- nitrogen on the oxygen site near the interface of a-SiO2 on a-InGaZnO4, d = 6.5 Å from interface 1 into a-InGaZnO4, first shell 1 Ga / 1 In / 1 Zn: HSE06 (remark: one site in one model; this method missed its lab check) A_iso(14N) of the atom with the highest spin population, q = +2 35.9 MHz